| Crystal | Space group | System | Method | Lowest optical phonon frequency at Γ (imaginary shown as negative) [cm^-1] |
|---|---|---|---|---|
| rutile SnO2 | P42/mnm, #136 | under biaxial strain of +1% in the (110) plane | AM05 | 118.6 |